Calculated properties

According to ωB97M-V//ωB97X-D3(BJ), the gas-phase conversion of SnCl$_{3}$I to SnCl$_{2}$I$_{2}$ via protonolysis by HI with release of HCl has a heat of reaction ΔH at 298 K of -20.3 kJ mol⁻¹, a ΔG$_{rxn}$ (100 °C, 1 bar) of -19.7 kJ mol⁻¹, a ΔG$_{rxn}$ (200 °C, 1 bar) of -19.3 kJ mol⁻¹, a ΔG$_{rxn}$ (300 °C, 1 bar) of -18.8 kJ mol⁻¹ and a ΔG$_{rxn}$ (400 °C, 1 bar) of -18.3 kJ mol⁻¹.

At the PBE0-D3(BJ)//ωB97X-D3(BJ) level, the gas-phase oxygen transfer WCp2 + N2O → WOCp2 + N2 (remark: the same calculation in ωB97M-V missed its lab check on transition metals' reaction enthalpies; strong spin-orbit coupling is left out) shows a heat of reaction ΔH at 298 K of -373.2 kJ mol⁻¹.

According to PW6B95-D3(BJ)//ωB97X-D3(BJ), the insertion CuCl(g) + SiHCl(g) → Cu(SiHCl$_{2}$)(g) (remark: the same calculation in ωB97M-V missed its lab check on transition metals' reaction enthalpies) has a heat of reaction ΔH at 298 K of -227.8 kJ mol⁻¹.

At the ωB97M-V//ωB97X-D3(BJ) level, the gas-phase reaction Hf(N(CH3)2)3Cp + cyclo[OSiH2OSiH2] → Hf(OSiH2OSiH2(cyclo[CHCHCHCHCH]))(N(CH3)2)3 (second reactant: a molecular model of a siloxane ring of two Si; surface modeled: silica) (remark: not checked against measurements) shows a heat of reaction ΔH at 298 K of -70.7 kJ mol⁻¹, a ΔG$_{rxn}$ (100 °C, 1 bar) of -15.6 kJ mol⁻¹, a ΔG$_{rxn}$ (200 °C, 1 bar) of 1.3 kJ mol⁻¹, a ΔG$_{rxn}$ (300 °C, 1 bar) of 18.3 kJ mol⁻¹ and a ΔG$_{rxn}$ (400 °C, 1 bar) of 35.5 kJ mol⁻¹.

At the r2SCAN-D4//ωB97X-D3(BJ) level, the gas-phase protolysis SiH(N(CH3)2)3 + N2H4 → SiH(N(CH3)2)2(NHNH2) + HN(CH3)2 shows a heat of reaction ΔH at 298 K of 0.8 kJ mol⁻¹.

At the ωB97M-V//ωB97X-D3(BJ) level, the vapor-phase ligand metathesis of SiHCl(CH$_{3}$)$_{2}$ with BH$_{3}$ giving SiH$_{2}$ClCH$_{3}$ and BH$_{2}$CH$_{3}$ (remark: not checked against measurements) shows a heat of reaction ΔH at 298 K of -3.2 kJ mol⁻¹, a ΔG$_{rxn}$ (100 °C, 1 bar) of -11.5 kJ mol⁻¹, a ΔG$_{rxn}$ (200 °C, 1 bar) of -13.6 kJ mol⁻¹, a ΔG$_{rxn}$ (300 °C, 1 bar) of -15.7 kJ mol⁻¹ and a ΔG$_{rxn}$ (400 °C, 1 bar) of -17.6 kJ mol⁻¹.

According to PW6B95-D3(BJ)//ωB97X-D3(BJ), the gas-phase ligand exchange CrO2Cl2 + AlI3 → CrO2ClI + AlClI2 (remark: not checked against measurements) has a heat of reaction ΔH at 298 K of -23.0 kJ mol⁻¹.

At the PBE0-D3(BJ)//ωB97X-D3(BJ) level, the vapor-phase ligand metathesis of InF$_{3}$ with SiH$_{2}$I$_{2}$ giving InF$_{2}$I and SiH$_{2}$FI (remark: not checked against measurements) shows a heat of reaction ΔH at 298 K of -144.7 kJ mol⁻¹.

At the r2SCAN-D4//ωB97X-D3(BJ) level, the gas-phase reaction Hf(CH3O)3Cp + SiH(OSiH3)3 → HfH(CH3O)3 + Si(OSiH3)3(cyclo[CHCHCHCHCH]) (second reactant: a molecular model of a hydride; surface modeled: silica) (remark: not checked against measurements) shows a heat of reaction ΔH at 298 K of 131.9 kJ mol⁻¹.

At the CCSD(T)//ωB97X-D3(BJ) level, the gas-phase addition pathway from VOCl$_{3}$ + CH$_{3}$OH to V(CH$_{3}$O)(OH)Cl$_{3}$ (remark: not checked against measurements) shows a heat of reaction ΔH at 298 K of 48.9 kJ mol⁻¹.

At the ωB97M-V//ωB97X-D3(BJ) level, the gas-phase silylation V(N(CH3)2)4 + SiH4 → V(N(CH3)2)3(SiH3) + HN(CH3)2 (remark: not checked against measurements) shows a heat of reaction ΔH at 298 K of 80.3 kJ mol⁻¹, a ΔG$_{rxn}$ (100 °C, 1 bar) of 59.6 kJ mol⁻¹, a ΔG$_{rxn}$ (200 °C, 1 bar) of 54.0 kJ mol⁻¹, a ΔG$_{rxn}$ (300 °C, 1 bar) of 48.5 kJ mol⁻¹ and a ΔG$_{rxn}$ (400 °C, 1 bar) of 43.1 kJ mol⁻¹.

According to r2SCAN-D4//ωB97X-D3(BJ), the gas-phase protolysis WH2Cp2 + CH3CH2OH → WH2(CH3CH2O)Cp + CpH (remark: the same calculation in ωB97M-V missed its lab check on transition metals' reaction enthalpies) has a heat of reaction ΔH at 298 K of 110.7 kJ mol⁻¹.

According to PBE0-D3(BJ)//ωB97X-D3(BJ), the gas-phase protolysis Si(CH3)3(N(CH3)2) + CH3C(O)OH → Si(CH3)2(N(CH3)2)(OC(CH3)(O)) + CH4 has a heat of reaction ΔH at 298 K of -111.3 kJ mol⁻¹.

At the r2SCAN-D4//ωB97X-D3(BJ) level, the gas-phase oxidative addition Ru(CH2CHCHCH2)(CO)2 + GeH4 → RuH(CH2CHCHCH2)(GeH3)(CO)2 (remark: the same calculation in ωB97M-V missed its lab check on transition metals' reaction enthalpies; a species has a lower, rearranged form) shows a heat of reaction ΔH at 298 K of -103.6 kJ mol⁻¹.

At the PBE0-D3(BJ)//ωB97X-D3(BJ) level, the gas-phase conversion of SiF$_{4}$ to SiF$_{3}$SCH$_{3}$ via protonolysis by CH$_{3}$SH with release of HF shows a heat of reaction ΔH at 298 K of 79.3 kJ mol⁻¹.

According to r2SCAN-D4//ωB97X-D3(BJ), the gas-phase abstraction ScBr3 + GeH3 → ScBr2 + GeH3Br (remark: the same calculation in ωB97M-V missed its lab check on transition metals' reaction enthalpies) has a heat of reaction ΔH at 298 K of 106.6 kJ mol⁻¹.

According to PBE0-D3(BJ)//ωB97X-D3(BJ), the gas-phase protolysis Si(CH3)(N(CH3)2)(OCH3)2 + CH3OH → Si(N(CH3)2)(OCH3)3 + CH4 has a heat of reaction ΔH at 298 K of -108.8 kJ mol⁻¹.

According to CCSD(T)//ωB97X-D3(BJ), the Si(CH$_{3}$)$_{3}$ + CH$_{3}$Cl abstraction channel of the gas-phase SiCl(CH$_{3}$)$_{3}$ + CH$_{3}$ reaction has a heat of reaction ΔH at 298 K of 145.6 kJ mol⁻¹.

According to r2SCAN-D4//ωB97X-D3(BJ), the gas-phase conversion of SiCl(CH$_{3}$)(OCH$_{3}$)$_{2}$ to SiCl(OCH$_{3}$)$_{3}$ via protonolysis by CH$_{3}$OH with release of CH$_{4}$ has a heat of reaction ΔH at 298 K of -113.0 kJ mol⁻¹.

According to ωB97M-V//ωB97X-D3(BJ), the gas-phase conversion of NbCl$_{5}$ to Nb(CH$_{3}$CH$_{2}$O)Cl$_{4}$ via protonolysis by CH$_{3}$CH$_{2}$OH with release of HCl (remark: this method missed its lab check on transition metals' reaction enthalpies) has a heat of reaction ΔH at 298 K of -46.1 kJ mol⁻¹, a ΔG$_{rxn}$ (100 °C, 1 bar) of -42.6 kJ mol⁻¹, a ΔG$_{rxn}$ (200 °C, 1 bar) of -41.0 kJ mol⁻¹, a ΔG$_{rxn}$ (300 °C, 1 bar) of -39.4 kJ mol⁻¹ and a ΔG$_{rxn}$ (400 °C, 1 bar) of -37.8 kJ mol⁻¹.

According to PW6B95-D3(BJ)//ωB97X-D3(BJ), the vapor-phase ligand metathesis of TaHF$_{4}$ with BH$_{3}$ giving TaH$_{2}$F$_{3}$ and BH$_{2}$F (remark: not checked against measurements) has a heat of reaction ΔH at 298 K of 31.8 kJ mol⁻¹.

At the ωB97M-V//ωB97X-D3(BJ) level, the gas-phase oxidative addition Ru(CH2CHCH2)2 + N2H4 → Ru(CH2CHCH2)2(NH2)2 (remark: this method missed its lab check on transition metals' reaction enthalpies) shows a heat of reaction ΔH at 298 K of -160.7 kJ mol⁻¹, a ΔG$_{rxn}$ (100 °C, 1 bar) of -90.6 kJ mol⁻¹, a ΔG$_{rxn}$ (200 °C, 1 bar) of -72.4 kJ mol⁻¹, a ΔG$_{rxn}$ (300 °C, 1 bar) of -54.6 kJ mol⁻¹ and a ΔG$_{rxn}$ (400 °C, 1 bar) of -37.2 kJ mol⁻¹.

At the PW6B95-D3(BJ)//ωB97X-D3(BJ) level, the gas-phase reaction Ru(dmbd)(CO)2 + Si(CH3)(OSiH3)3 → Ru(Si(OSiH3)3)(dmbd)(CH3)(CO)2 (second reactant: a molecular model of a methyl; surface modeled: a low-k organosilicate; dmbd: 2,3-dimethylbutadiene) (remark: not checked against measurements; the pair has a much lower bound form, so the molecule may stay on the site instead) shows a heat of reaction ΔH at 298 K of -3.8 kJ mol⁻¹.

According to ωB97M-V//ωB97X-D3(BJ), the gas-phase protolysis Ru(CH2CHCH2)2(cod) + CH3OH → Ru(CH2CHCH2)(CH3O)(cod) + CH3CHCH2 (cod: 1,5-cyclooctadiene) (remark: this method missed its lab check on transition metals' reaction enthalpies) has a heat of reaction ΔH at 298 K of 57.1 kJ mol⁻¹, a ΔG$_{rxn}$ (100 °C, 1 bar) of 46.9 kJ mol⁻¹, a ΔG$_{rxn}$ (200 °C, 1 bar) of 44.4 kJ mol⁻¹, a ΔG$_{rxn}$ (300 °C, 1 bar) of 41.9 kJ mol⁻¹ and a ΔG$_{rxn}$ (400 °C, 1 bar) of 39.4 kJ mol⁻¹.

According to CCSD(T)//ωB97X-D3(BJ), the gas-phase ligand scrambling SiH$_{2}$(CH$_{3}$)$_{2}$ + SiH$_{4}$ → 2 SiH$_{3}$CH$_{3}$ (remark: not checked against measurements) has a heat of reaction ΔH at 298 K of 2.7 kJ mol⁻¹.

At the PW6B95-D3(BJ)//ωB97X-D3(BJ) level, the gas-phase protolysis SiF2(CH3)2 + HF → SiF3CH3 + CH4 shows a heat of reaction ΔH at 298 K of -151.7 kJ mol⁻¹.

According to PBE0-D3(BJ)//ωB97X-D3(BJ), the vapor-phase ligand metathesis of Ta(CH$_{3}$)$_{3}$Cl$_{2}$ with Ga(CH$_{3}$)$_{3}$ giving Ta(CH$_{3}$)$_{4}$Cl and Ga(CH$_{3}$)$_{2}$Cl (remark: not checked against measurements) has a heat of reaction ΔH at 298 K of 46.5 kJ mol⁻¹.

According to PBE0-D3(BJ)//ωB97X-D3(BJ), the gas-phase ligand exchange Rh(acac)(cod) + SiH3N(CH3)2 → Rh(N(CH3)2)(cod) + SiH3OC(CH3)(CHC(CH3)(O)) (acac: acetylacetonate, cod: 1,5-cyclooctadiene) (remark: not checked against measurements) has a heat of reaction ΔH at 298 K of 158.8 kJ mol⁻¹.

At the r2SCAN-D4//ωB97X-D3(BJ) level, the vapor-phase exchange reaction [Cu(acac)2] + SiCl$_{4}$ → [Cu(acac)Cl] + SiCl$_{3}$OC(CH$_{3}$)(CHC(CH$_{3}$)(O)) (acac: acetylacetonate) (remark: not checked against measurements) shows a heat of reaction ΔH at 298 K of 38.5 kJ mol⁻¹.

According to ωB97M-V//ωB97X-D3(BJ), the gas-phase conversion of GaF$_{3}$ to Ga(OOH)F$_{2}$ via protonolysis by H$_{2}$O$_{2}$ with release of HF has a heat of reaction ΔH at 298 K of 24.8 kJ mol⁻¹, a ΔG$_{rxn}$ (100 °C, 1 bar) of 27.8 kJ mol⁻¹, a ΔG$_{rxn}$ (200 °C, 1 bar) of 28.5 kJ mol⁻¹, a ΔG$_{rxn}$ (300 °C, 1 bar) of 29.1 kJ mol⁻¹ and a ΔG$_{rxn}$ (400 °C, 1 bar) of 29.5 kJ mol⁻¹.

At the PW6B95-D3(BJ)//ωB97X-D3(BJ) level, the vapor-phase ligand metathesis of ZrHCl$_{3}$ with AlH$_{3}$ giving ZrH$_{2}$Cl$_{2}$ and AlH$_{2}$Cl (remark: not checked against measurements) shows a heat of reaction ΔH at 298 K of 50.0 kJ mol⁻¹.

According to r2SCAN-D4//ωB97X-D3(BJ), the gas-phase abstraction Rh(EtCp)(cod) + CH3 → Rh(cyclo[CH2CH2CHCHCH2CHCHCH])(EtCp) + CH4 (cod: 1,5-cyclooctadiene) (remark: the same calculation in ωB97M-V missed its lab check on transition metals' reaction enthalpies) has a heat of reaction ΔH at 298 K of -68.7 kJ mol⁻¹.